DFT results

[LAK on r2SCAN geometries] amorphous InGaZnO4 of low density (5.24 g/cm³), O atom (bonded to 2 Ga and 1 Zn; 2.85 Å from the defect) at an O vacancy holding one H (charge -1; as H on metal; the missing O was bonded to 2 Ga and 1 Zn; nearest metals Ga at 2.0 Å, Ga at 2.2 Å, In at 2.6 Å, Zn at 2.6 Å and Ga at 3.3 Å) (remark: such values missed their lab check; a learned potential made the glass; it may ionize in a larger cell; metals trap two of the electrons, and in HSE06 such forms are almost never as stable as charge +1): ¹⁷O C_Q = -4.50 MHz